First-principles data

| Compound | Symmetry | Case | Functional | Remark | Result |
|---|---|---|---|---|---|
| O_i at the asymmetric Σ27 GB of fcc Cu, (1 4̄ 1)/(1̄1 4̄ 5), θ = 35.4° | - | stability rank 48 (of 91 sites, from the most stable down) by ML interatomic potential, 1.23 solute atoms per nm² of area | RPBE | not checked against measurements | segregation energy relative to the most stable bulk Cu site (negative = bound) -0.69 eV |
| clean Mo(110) surface | - | trimethylaluminium adsorbed, 1.12 nm² supercell | r2SCAN+rVV10 | a lower, reacted state exists | molecular adsorption energy (negative if bound) -2.16 eV |
| freestanding (100)-oriented nonpolar Pbcn Hf₀.₅Zr₀.₅O₂ thin film with a thickness of 6 cation layers | - | indexed with a = 4.9 Å, b = 5.7 Å, c = 5.2 Å, alternating Hf/Zr layers, coverage of 2 H₂O per 30 Å² surface cell on each side | one-shot HSE06 on r2SCAN+rVV10 orbitals and geometries | this method missed its lab check; sensitive to the arrangement of H; the k-mesh can miss a band edge | ionisation energy from the bulk band edge (mean of both faces) 8.25 eV |
| gas-phase reaction GeMe3(SiH3) → GeMe2(SiH3) + Me | - | - | a collision-limit estimate on CCSD(T)//PBE0-D3(BJ) | not checked against measurements | log10 of an upper bound on the high-pressure rate constant in s⁻¹ at 200 °C -16.8; log10 of an upper bound on the high-pressure rate constant in s⁻¹ at 300 °C -10.6; log10 of an upper bound on the high-pressure rate constant in s⁻¹ at 400 °C -6.3 |
| GaN(0001) with 0.75 ML NH₂ and 0.25 ML NH₃ on the top-layer Ga atoms | - | band of the torsion of NH2 bonded to Ga (the 3rd highest in wavenumber of 4 such; 3 modes per cell), cell area 1.0 nm² | rev-vdW-DF2 | the slab has an unscreened polarization field | intensity-weighted harmonic frequency ΣI_iω_i/ΣI_i 441 cm-1 |
| a-InZnO (In:Zn = 1:1) | - | O atom (bonded to 4 In at 2.15 to 2.27 Å), defect-free, melt-quenched sample 2 | r2SCAN | such values missed their lab check; a learned potential made the glass | C_Q(¹⁷O) 2.96 MHz; quadrupolar asymmetry 0.77 |
| H-terminated Si(100)-(2×1) (one H per dimer atom) | - | band of the Si-Si stretch of Si bonded to three C and Si (mixed with the motion of the slab's own bonds; one mode per cell) at the reacting site after the step Si-H* + SiMe3Cl → Si-SiMe3* + HCl, cell area 1.2 nm² | r2SCAN+rVV10 | not checked against measurements; this method's intensities are noisy on Si and Ge, and weak ones by twofold or more; the product may have lower forms; less sure, as it couples to atoms that were held | integrated IR absorption intensity per cell, polarised along the surface normal 0.2 km/mol |
| OH adsorbed on Co(0001) | - | surface cell area 0.85 nm² | rev-vdW-DF2 | at best metastable in rev-vdW-DF2 | WF at 11.8 per nm² 4.32 eV; mean atoms-in-molecules (Bader) net charge per adsorbate at 11.8 per square nanometre -0.55 e; WF at 14.1 per nm² 4.50 eV; mean atoms-in-molecules (Bader) net charge per adsorbate at 14.1 per square nanometre -0.53 e |
| reaction B(CH₃)₃(g) + Si₂H₆(g) → CH₃B(CH₃)SiH₃(g) + SiH₃CH₃(g) | - | - | PBE0-D3(BJ)//ωB97X-D3(BJ) | not checked against measurements | activation enthalpy at 298 K relative to the separated reactants on the singlet surface 147.9 kJ mol⁻¹ |
| CuAu-I ordered GaInAs₂ | P4̄m2 | migration of the H interstitial, an ordered alloy, path: the lowest for long-range travel along one line, charge +1 | r2SCAN | a rival form or path lies close; not checked against measurements | minimum eigenvalue of ΔP_ij = P_ij(saddle) − ⟨P_ij(ground state)⟩, averaged over orientations, P being the elastic dipole tensor (positive for expansion) -8.0 eV; middle eigenvalue of ΔP = P_saddle − ⟨P_ground state⟩, with ⟨ ⟩ the average over orientations (positive for lattice expansion) -1.2 eV; largest eigenvalue of ΔP_ij = P_ij(saddle) − ⟨P_ij(ground state)⟩ averaged over orientations (positive for lattice expansion) -0.9 eV |
| calcium- and tin-codoped wurtzite AlN, with 16.7% and 16.7% of cation sites occupied, respectively | - | no applied stress, one SQS realization with cell contents Al₃₂Ca₈Sn₈N₄₈, uniformly poled (one domain) | PBEsol | not checked against measurements | elastic stiffness constant C11 265 GPa; elastic stiffness constant C12 116 GPa; elastic stiffness constant C13 100 GPa; elastic stiffness constant C33 248 GPa; elastic stiffness constant C44 74 GPa |
| dissociation of GeH₂I into GeH₂ and I in the gas phase | - | - | PBE0-D3(BJ)//ωB97X-D3(BJ) | not checked against measurements | bond dissociation energy D_0 2.01 eV |